Hf$_3$Zr$_3$NiSb$_2$ (P31m, #157) by r²SCAN => density of electronic states g(E) within roughly 0.4 eV on either side of the Fermi level 0.652 states/eV per atom
Ca$_3$Ni$_7$Si$_2$ (R$\bar{3}$m, #166) by HSE06 => density of electronic states g(E) within roughly 0.4 eV on either side of the Fermi level 0.353 states/eV per atom
Y2Rh3PdIn2 (P3m1), neutral Pd-on-Rh antisite (next to 3 In, 1 Pd, 3 Rh and 4 Y), 32-atom cell by r2SCAN+SOC => density of electronic states g(E) within roughly 0.4 eV on either side of the Fermi level 0.564 states/eV per atom
Sr$_2$Pd$_3$AuGa$_4$ (P$\bar{4}$m2, #115), indium-on-gallium substitution ($\mathrm{In_{Ga}}$) (site 1 of 3), 1 in 16 by rVV10 => density of electronic states g(E) within roughly 0.4 eV on either side of the Fermi level 0.505 states/eV per atom
La3Al4Ge2 (C2/m) by HSE06 => density of electronic states g(E) within roughly 0.4 eV on either side of the Fermi level 0.294 states/eV per atom
Fe (Fm$\bar{3}$m, #225), lithium at a substitutional site ($\mathrm{Li_{Fe}}$), 1 in 27 by HSE06 => density of electronic states g(E) within roughly 0.4 eV on either side of the Fermi level 0.556 states/eV per atom, near-E$_F$ spin polarization -54.76 %, highest spin moment of any atom 3.145 μ_B
MnAu$_2$Ga (Fm$\bar{3}$m, #225), cadmium-on-gallium substitution ($\mathrm{Cd_{Ga}}$), 1 in 8 by r2SCAN+rVV10 => density of electronic states g(E) within roughly 0.4 eV on either side of the Fermi level 0.343 states/eV per atom, near-E$_F$ spin polarization -22.80 %, cell spin magnetic moment 34.01 μ_B, highest spin moment of any atom 4.261 μ_B
FeCo$_5$Al$_6$ (Cmmm, #65), neutral iron-on-cobalt antisite defect ($\mathrm{Fe_{Co}}$) (site 2 of 3), 36-atom cell by HSE03 => density of electronic states g(E) within roughly 0.4 eV on either side of the Fermi level 0.173 states/eV per atom
Cu$_6$SnO$_8$ (Fm$\bar{3}$m, #225), neutral copper self-interstitial ($\mathrm{Cu_{i}}$), 30-atom cell by r2SCAN+SOC => density of electronic states g(E) within roughly 0.4 eV on either side of the Fermi level 0.476 states/eV per atom
CaPtGe (P2$_1$/c, #14) by PBEsol => density of electronic states g(E) within roughly 0.4 eV on either side of the Fermi level 0.300 states/eV per atom, Hill shear modulus 30.12 GPa, Young's modulus (Voigt–Reuss–Hill average) 78.80 GPa, Voigt-Reuss-Hill Poisson ratio ν$_{VRH}$ 0.308, polycrystalline longitudinal elastic wave velocity v$_l$ 3.585 km s⁻¹, aggregate shear-wave velocity V$_S$ 1.888 km s⁻¹
Au$_7$GaSn$_2$Sb$_2$ (I4/mmm, #139), neutral gallium-on-tin antisite defect ($\mathrm{Ga_{Sn}}$), 24-atom cell by r²SCAN => density of electronic states g(E) within roughly 0.4 eV on either side of the Fermi level 0.424 states/eV per atom
Ti$_2$PtPd (Cmmm, #65), cadmium-on-palladium substitution ($\mathrm{Cd_{Pd}}$), 1 in 8 by LDA => density of electronic states g(E) within roughly 0.4 eV on either side of the Fermi level 1.105 states/eV per atom
RuO$_2$ (Pa$\bar{3}$, #205) by AM05 => density of electronic states g(E) within roughly 0.4 eV on either side of the Fermi level 0.558 states/eV per atom
Hf$_3$VS$_4$Se$_4$ (Pm, #6) by BEEF-vdW => density of electronic states g(E) within roughly 0.4 eV on either side of the Fermi level 0.328 states/eV per atom, near-E$_F$ spin polarization 74.15 %, highest spin moment of any atom 1.242 μ_B
MoSi$_5$C$_6$ (P3m1, #156), neutral vacancy on the silicon sublattice ($\mathrm{V_{Si}}$) (site 3 of 5), 48-atom cell by r²SCAN => density of electronic states g(E) within roughly 0.4 eV on either side of the Fermi level 0.200 states/eV per atom
LaY4Se5 (R-3m), neutral Se vacancy (site 3 of 3), 30-atom cell by HSE06 => density of electronic states g(E) within roughly 0.4 eV on either side of the Fermi level 0.447 states/eV per atom
TiV$_2$Co$_9$ (P4/mmm, #123) by PBEsol => density of electronic states g(E) within roughly 0.4 eV on either side of the Fermi level 1.127 states/eV per atom
Y$_6$AsSe$_5$ (C2/m, #12) by GAM => density of electronic states g(E) within roughly 0.4 eV on either side of the Fermi level 0.448 states/eV per atom
La3InO3 (C2/m) by HSE06 (remark: doubtful) => density of electronic states g(E) within roughly 0.4 eV on either side of the Fermi level 0.165 states/eV per atom
Y2Pt3AlSi4 (P-4m2), Sc substituting for Y, 1 in 8 by r²SCAN => density of electronic states g(E) within roughly 0.4 eV on either side of the Fermi level 0.261 states/eV per atom
Sc3VRu4 (P4/mmm), Nb substituting for Sc (14-fold site), 1 in 12 by HSE06 => density of electronic states g(E) within roughly 0.4 eV on either side of the Fermi level 0.300 states/eV per atom
Mg$_3$PdAl$_3$SnGe (P$\bar{6}$, #174) by HSE06 => density of electronic states g(E) within roughly 0.4 eV on either side of the Fermi level 0.186 states/eV per atom, highest phonon frequency at q = 0 for the cell used in the calculation 306.2 cm^-1, alloy formation enthalpy from the P$\bar{6}$2m parent compounds Mg$_3$PdAl$_3$Ge$_2$ and Mg$_3$PdAl$_3$Sn$_2$ 8.298 meV per atom
IrNiSe4 (C2/m), S substituting for Se (next to 2 Ir and 1 Ni), 1 in 24 by rev-vdW-DF2 => density of electronic states g(E) within roughly 0.4 eV on either side of the Fermi level 0.471 states/eV per atom
Sc$_4$As$_2$SbSe (P2/m, #10) by LDA => density of electronic states g(E) within roughly 0.4 eV on either side of the Fermi level 0.345 states/eV per atom
TaNbCo$_5$Ni (P4/mmm, #123) by PBEsol => density of electronic states g(E) within roughly 0.4 eV on either side of the Fermi level 0.954 states/eV per atom
Heusler TaCo$_2$Al, rhenium-on-tantalum substitution ($\mathrm{Re_{Ta}}$), 1 in 8 by r²SCAN => density of electronic states g(E) within roughly 0.4 eV on either side of the Fermi level 0.205 states/eV per atom, near-E$_F$ spin polarization 95.55 %, cell spin magnetic moment 18 μ_B, highest spin moment of any atom 1.278 μ_B
ScPtAu (I4mm), neutral Au-on-Sc antisite, 27-atom cell by HSE06 => density of electronic states g(E) within roughly 0.4 eV on either side of the Fermi level 0.374 states/eV per atom
epsilon-TiO, palladium-on-titanium substitution ($\mathrm{Pd_{Ti}}$) (6-fold site), 1 in 18 by vdW-DF2 => density of electronic states g(E) within roughly 0.4 eV on either side of the Fermi level 0.305 states/eV per atom
Ni$_2$In$_3$ (P$\bar{3}$m1, #164), tungsten-on-nickel substitution ($\mathrm{W_{Ni}}$), 1 in 12 by r²SCAN => density of electronic states g(E) within roughly 0.4 eV on either side of the Fermi level 0.413 states/eV per atom
Ti$_2$WMoC$_3$ (P1, #1), hafnium-on-titanium substitution ($\mathrm{Hf_{Ti}}$) (site 2 of 2), 1 in 8 by r²SCAN => density of electronic states g(E) within roughly 0.4 eV on either side of the Fermi level 0.352 states/eV per atom
Sr4Pt3Ga (Pmm2) by TASK => density of electronic states g(E) within roughly 0.4 eV on either side of the Fermi level 0.325 states/eV per atom
NbPtSi (Pnma, #62), iridium-on-platinum substitution ($\mathrm{Ir_{Pt}}$), 1 in 8 by r²SCAN => density of electronic states g(E) within roughly 0.4 eV on either side of the Fermi level 0.502 states/eV per atom